- tetragonal In4As3Te (space group I-42m, #121), (100) face: r2SCAN+rVV10 surface energy 0.4 J/m2
- cubic Sn17Hg2 (space group Fd-3m, #227), (100) face: r2SCAN+rVV10 surface energy 0.7 J/m2